Computed values

V_Cl in Ba₅Si₄O₈Cl₁₀ [P3̄m1] was studied in the study of a defect in DD-RSH-CAM (with r2SCAN+rVV10's lattice and size correction), where its anion vacancy donor level below the conduction band minimum (DD-RSH-CAM) equals 0.52 eV and its DD-RSH-CAM energy separation between the deepest defect level and the nearer of the VBM and CBM equals 0.52 eV. V_O in magnesium metasilicate perovskite was studied in the study of a defect in DD-RSH-CAM (with r2SCAN's lattice and size correction), where its anion vacancy donor level below the conduction band minimum (DD-RSH-CAM) equals 4.30 eV, its EA − E_VBM of the defect (DD-RSH-CAM) equals 7.88 eV and its DD-RSH-CAM energy separation between the deepest defect level and the nearer of the VBM and CBM equals 4.47 eV.